Computed values

Formula	Space group	Case	Functional	V–N nearest-neighbour bond length for charge -2 [Å]	Displacement of V from the lattice site in charge state -2 [Å]
CN₄Si₂	Aea2, No. 41	vanadium dopant on a Si site	DD-RSH-CAM	2.05	0.40